| Formula | Space group | System | Functional | Remark | Result |
|---|---|---|---|---|---|
| Ba3SiO5 (tribarium silicate) | #140 | interstitial O, at the defect's most favorable μ limit | r2SCAN with HSE06 band edges | further charges may be stable | ΔEf(q = 0) with the Fermi energy at the VBM 1.22 eV; ΔEf(q = -1) with the Fermi energy at the VBM 4.61 eV; ΔEf(q = -2) with the Fermi energy at the VBM 6.59 eV |
| CaSi2O5 | P-1 | interstitial Si, in the growth that favours it most | r2SCAN with HSE06 band edges | - | ΔEf(q = +4) with the Fermi energy at the VBM -7.88 eV; ΔEf(q = +3) with the Fermi energy at the VBM -4.93 eV; ΔEf(q = +2) with the Fermi energy at the VBM -1.71 eV; ΔEf(q = +1) with the Fermi energy at the VBM 2.31 eV; ΔEf(q = 0) with the Fermi energy at the VBM 6.63 eV; ΔEf(q = -1) with the Fermi energy at the VBM 11.87 eV |